First-principles data

bare monoclinic-phase HfO2 (001) substrate, Cl atom (bonded to Si, and to Hf of the surface) of intact adsorbed Si2Cl6, θ = 0.95 nm⁻² / HSE06 ΔSCF on r2SCAN+rVV10 geometries (remark: its lab check passed, but had no case like this; the surface is metastable, as it has a lower form; at best metastable, as a reacted form is lower) / BE(Cl 2p3/2) relative to E_vac of the surface prior to adsorption (single-line experimental calibration): 205.22 eV